Simulation summary

O vacancy occupied by a single H atom in amorphous In-Ga-Sn-O (In:Ga:Sn = 4:1:1), -1 charge state, H–In bond lengths 1.93 Å and 2.02 Å, shortest H···O distance 2.38 Å by DFT-r2SCAN (remark: a learned potential made the glass; this method's wavenumbers just missed their lab check) → ω_max of H (harmonic) 1365 1/cm, q_Bader(H) -0.49 e
O vacancy occupied by a single H atom in amorphous In-Ga-Zn-O (In:Ga:Zn = 1:1:4), net charge +1, bond lengths: H-Zn 1.69/1.77 Å, H-In 2.34 Å, closest H-O contact: 2.73 Å by DFT-r2SCAN (remark: a learned potential made the glass; this method's wavenumbers just missed their lab check) → ω_max of H (harmonic) 1373 1/cm, q_Bader(H) -0.47 e
O vacancy occupied by a single H atom in amorphous In-Ga-Zn-O (In:Ga:Zn = 1:3:2), defect charge -1, Ga–H bond of 1.55 Å, H to nearest O 2.49 Å by DFT-r2SCAN (remark: a learned potential made the glass; this method's wavenumbers just missed their lab check) → ω_max of H (harmonic) 1954 1/cm, q_Bader(H) -0.40 e
V_O filled by one H in amorphous In-Sn-O, In:Sn = 9:1, -1 charge state, H–In bond lengths 1.97 Å and 2.00 Å, shortest H···O distance 2.54 Å by DFT-r2SCAN (remark: a learned potential made the glass; this method's wavenumbers just missed their lab check) → ω_max of H (harmonic) 1336 1/cm, q_Bader(H) -0.51 e
V_O filled by one H in amorphous Ga-Zn-O, Ga:Zn = 1:1, defect charge -1, Ga–H bond of 1.53 Å, H to nearest O 2.16 Å by DFT-r2SCAN (remark: a learned potential made the glass; this method's wavenumbers just missed their lab check) → ω_max of H (harmonic) 2082 1/cm, q_Bader(H) -0.35 e
an O vacancy holding one H in amorphous In-Ga-Zn oxide (In:Ga:Zn = 2:1:1), charge -1, with H bonded to In at 1.77 Å, and 2.47 Å from the nearest O by DFT-r2SCAN (remark: a learned potential made the glass; this method's wavenumbers just missed their lab check) → ω_max of H (harmonic) 1544 1/cm, q_Bader(H) -0.41 e
an O vacancy holding one H in amorphous In-Zn oxide (In:Zn = 1:2), charge +1, with H bonded to Zn at 1.76 Å, In at 1.92 Å, Zn at 1.94 Å, and 2.58 Å from the nearest O by DFT-r2SCAN (remark: a learned potential made the glass; this method's wavenumbers just missed their lab check) → ω_max of H (harmonic) 1296 1/cm, q_Bader(H) -0.44 e
V_O filled by one H in amorphous Ga-Zn-O, Ga:Zn = 2:1, defect charge +1, Ga–H bond of 1.61 Å, H to nearest O 2.60 Å by DFT-r2SCAN (remark: a learned potential made the glass; this method's wavenumbers just missed their lab check) → ω_max of H (harmonic) 1709 1/cm, q_Bader(H) -0.46 e
interstitial H in amorphous In-Ga oxide (In:Ga = 2:1), charge -1, with H bonded to Ga at 1.69 Å, In at 2.19 Å, and 2.38 Å from the nearest O by DFT-r2SCAN (remark: a learned potential made the glass; this method's wavenumbers just missed their lab check) → ω_max of H (harmonic) 1420 1/cm, q_Bader(H) -0.48 e
an O vacancy holding one H in amorphous InGaZnO4, charge +1, with H bonded to Zn at 1.74 Å, In at 1.83 Å, and 2.73 Å from the nearest O by DFT-r2SCAN (remark: a learned potential made the glass; this method's wavenumbers just missed their lab check) → ω_max of H (harmonic) 1561 1/cm, q_Bader(H) -0.47 e
interstitial H in non-crystalline Ga-Zn oxide of metal ratio Ga:Zn = 1:2, -1 charge state, H–Zn bond lengths 1.58 Å and 1.96 Å, shortest H···O distance 2.61 Å by DFT-r2SCAN (remark: a learned potential made the glass; this method's wavenumbers just missed their lab check) → ω_max of H (harmonic) 1677 1/cm, q_Bader(H) -0.39 e
interstitial H in amorphous In-Ga-Zn oxide (In:Ga:Zn = 2:3:1), charge -1, with H bonded to Zn at 1.56 Å, and 2.58 Å from the nearest O by DFT-r2SCAN (remark: a learned potential made the glass; this method's wavenumbers just missed their lab check) → ω_max of H (harmonic) 1723 1/cm, q_Bader(H) -0.41 e